DFT-r2SCAN gives cubic Au$_{4}$LaSb in No. 216 a permittivity at 633 nm (ε1) of 3.4 and a permittivity at 633 nm (ε2) of 26.

DFT-r2SCAN predicts that Ru5Al6Ge in Immm has a permittivity at 633 nm (ε1) of 2.1 and a permittivity at 633 nm (ε2) of 22.

DFT-r2SCAN gives hexagonal InPtPdGd in No. 186 a permittivity at 633 nm (ε1) of -3.7 and a permittivity at 633 nm (ε2) of 9.3.

DFT-r2SCAN gives LaPO in Cmcm a permittivity at 633 nm (ε1) of 2.9 and a permittivity at 633 nm (ε2) of 0.76.

DFT-r2SCAN predicts that BaPtAuAl5 in Imm2 has a permittivity at 633 nm (ε1) of 2.5 and a permittivity at 633 nm (ε2) of 20.

DFT-r2SCAN gives trigonal Ga$_{2}$Pt$_{2}$MgLa in No. 164 a permittivity at 633 nm (ε1) of -4.3 and a permittivity at 633 nm (ε2) of 11.

DFT-r2SCAN predicts that monoclinic BiPtMg$_{4}$ in No. 15 has a permittivity at 633 nm (ε1) of -3.1 and a permittivity at 633 nm (ε2) of 21.

DFT-r2SCAN predicts that rhombohedral ZnPt$_{2}$PdSc$_{4}$ in No. 166 has a permittivity at 633 nm (ε1) of -3.6 and a permittivity at 633 nm (ε2) of 5.9.

r²SCAN+rVV10 predicts that orthorhombic La$_{4}$SbTe$_{3}$ in No. 65 has a permittivity at 633 nm (ε1) of 4.3 and a permittivity at 633 nm (ε2) of 4.0.

DFT-r2SCAN predicts that orthorhombic Sn$_{9}$Mg$_{2}$Ba$_{3}$ in No. 71 has a permittivity at 633 nm (ε1) of 4.5 and a permittivity at 633 nm (ε2) of 22.

DFT-r2SCAN predicts that LaNi4Si4 in I4/m has a permittivity at 633 nm (ε1) of 6.7 and a permittivity at 633 nm (ε2) of 26.

DFT-r2SCAN predicts that Pd6AgZn in C2/m has a permittivity at 633 nm (ε1) of -9.8 and a permittivity at 633 nm (ε2) of 21.

r²SCAN+rVV10 gives hexagonal PdLaSb in No. 194 a permittivity at 633 nm (ε1) of 2.3 and a permittivity at 633 nm (ε2) of 19.

DFT-r2SCAN gives monoclinic AlAu$_{2}$Ca$_{2}$ in No. 12 a permittivity at 633 nm (ε1) of -10 and a permittivity at 633 nm (ε2) of 12.

DFT-r2SCAN gives hexagonal Co$_{2}$Sc in No. 194 a permittivity at 633 nm (ε1) of -3.4 and a permittivity at 633 nm (ε2) of 27.

r²SCAN+rVV10 gives rhombohedral Ac$_{2}$GeTe in No. 166 a permittivity at 633 nm (ε1) of 5.6 and a permittivity at 633 nm (ε2) of 7.4.